Calculated properties

[r2SCAN+U] KMnF4·H2O (space group C2/c): average Bader volume per K atom = 19.5 Å^3, average Bader volume per Mn atom = 7.6 Å^3, average Bader volume per O atom = 16.6 Å^3, average Bader volume per H atom = 1.7 Å^3, average Bader volume per F atom = 14.9 Å^3